With r2SCAN ΔSCF on r2SCAN+rVV10 geometries, we obtain for a surface Ir atom (bonded to 9 Ir, and to Cl and W of the adsorbate; 0.1 Å above the adsorbate-free surface's top heavy atom; one of 2 alike) beside intact adsorbed WCl5 on adsorbate-free Ir(111) (θ = 0.98 nm⁻²) (remark: its lab check passed, but had no case like this) a binding energy of the Ir 4f7/2 photoemission line (zero at the Fermi level, calibrated using one measured line) of 60.61 eV, an Ir 4f7/2 CLS relative to the substrate component of -0.20 eV, an Ir 4f7/2 core-level shift excluding final-state screening, relative to the same line of the substrate of -0.36 eV and a final-state relaxation term in BE(Ir 4f7/2) − BE(substrate Ir 4f7/2) of 0.16 eV.